Formula & Symmetry & System & Method & Closest H-B contact [Å] & Separation of the hydrogen atom from the closest ideal H-neighboring boron lattice site [Å] & H jump distance [Å] \\
\hline
HfB$_{2}$ (hafnium diboride) & P6/mmm & interstitial hydrogen (H$_{i}$) diffusion, at the energy maximum along the (001) in-plane migration path, H 2-fold coordinated by B & r2SCAN meta-GGA & 1.33 & 1.22 & 1.01 \\